Simulation summary

Q: What does HSE06-D3(BJ)//r2SCAN+rVV10 give for the reaction aniline → NHPh* + H* (by N-H scission, opening one of the surface's Si-N bonds) on a-Si3N4 with 4.3 NH2/nm² and 4.3 NH/nm² (supercell area of 1.16 nm²) (remark: r2SCAN+rVV10 missed its lab check on barriers; its edge-sharing tetrahedra may be unusually reactive; one patch of a glass that a learned potential made; the adsorbed and transition states count from slightly different forms of the surface; the slab has a lower form)?
A: The activation barrier from the adsorbed state is 1.59 eV.

Task: estimate the r2SCAN+rVV10 result for the reaction PhNMe2 → C8H10N* + H* (by C-H scission; PhNMe2 = N,N-dimethylaniline) on bare Ru(0001) (1.01 nm² cell) (remark: this method missed its lab check on barriers).
Answer: activation barrier from the adsorbed state 0.75 eV and transition-state energy relative to the separated reactants -2.87 eV

Q: What does r2SCAN+rVV10 give for the reaction MoCp2H2 → MoH(C5H5)2* + H* (MoCp2H2 = bis(cyclopentadienyl)dihydridomolybdenum) on hydroxylated m-ZrO2(-111) with 4.5 × 10¹⁴ bridging OH/cm² (supercell area of 1.33 nm²) (remark: this method missed its lab check on barriers; includes a rearrangement of the surface)?
A: The activation barrier from the adsorbed state is 2.39 eV.

Q: What does rev-vdW-DF2//r2SCAN+rVV10 give for the reaction HfCp(NMe2)3 → C11H22HfN3* + H* (by C-H scission; HfCp(NMe2)3 = (cyclopentadienyl)tris(dimethylamido)hafnium) at a full inhibitor layer of aniline (bound by aniline → C6H6N* + ½ H2; 2.0 per nm²) on pristine W(110) (supercell area of 1.48 nm²) (remark: not checked against measurements; its electronic state is in doubt)?
A: The activation barrier from the adsorbed state is 0.68 eV.

Q: What does rev-vdW-DF2//r2SCAN+rVV10 give for the reaction O-H* + O-AlMe2* → (O)2AlMe* + CH4 (later ligand exchange; following O-H* + AlMe3 → O-AlMe2* + CH4; the grafted Al is bonded to one O and one OH of the surface) on amorphous SiO2 with 4.1 OH per nm² (1.45 nm² cell) (remark: r2SCAN+rVV10 missed its lab check on barriers; a higher saddle may lie on the way; one patch of a glass that a learned potential made)?
A: The activation energy barrier (Ea) is 0.55 eV and the reverse reaction barrier relative to the adsorbed product state is 1.55 eV.

Q: What does rev-vdW-DF2 on r2SCAN+rVV10 geometries give for the reaction Si-H + H2O → Si-OH + H2 of one molecule with one Si-H bond in hydrogenated amorphous silicon carbonitride (a-SiCN:H, 21 at.% H, Si46N32C26H28 cell) (H bound to 1 Si is displaced from Si with 1 H and 3 N ligands, at a single representative 1.46 Å bond) (remark: barely checked against measurements; the glass is a bond-switching model; other bonds change too; this glass's gap and easiest reactions may be those of defects; probably about 0.2 eV too low, to judge by coupled cluster on molecules)?
A: The Ea (from the molecule's lowest state next to the bond) is 1.95 eV.

Q: What does rev-vdW-DF2//r2SCAN+rVV10 give for the reaction SiH4(g) → SiH3* + H* (dissociative adsorption) at two neighbouring rebonded atoms at a step's foot (bare Si and bare Si) on rebonded SB steps on clean Si(001)-(2×1) (surface supercell of 4.73 nm²) (remark: r2SCAN+rVV10 missed its lab check on barriers; the steps were kept buckled, though a level form with spins is lower in some methods)?
A: The activation energy from the adsorbed state is 0.18 eV and the transition-state energy relative to the separated reactants is -0.23 eV.

Task: estimate the optB88-vdW//r2SCAN+rVV10 result for the reaction C6H11O* + H* → C6H12O at a full inhibitor layer of 3-hexyne (bound by hexyne + H* → C6H11*; 2.5 per nm²) on OH-terminated amorphous HfO2 (6.7 OH nm⁻²) (supercell area of 1.19 nm²) (remark: r2SCAN+rVV10 missed its lab check on layers' densities and losses; one patch of a glass that a learned potential made).
Answer: kinetic barrier 0.61 eV, energy of reaction to the adsorbed products 0.39 eV, reaction energy with products at infinite separation 1.75 eV and byproduct desorption energy, E_des 1.36 eV